Calculated properties

When orthorhombic Fe$_2$LaAsN(100) surface (No. 63) (Fe2LaAsN-terminated, with Fe2LaAsN beneath) is calculated with r2SCAN meta-GGA, the work function φ is 3.38 eV. We ran r2SCAN meta-GGA on orthorhombic Ba$_6$Ge$_5$N$_2$(011) surface (No. 59) (Ba-terminated, with Ge (out of BaGe) and Ge beneath) and found that its work function φ is 2.52 eV.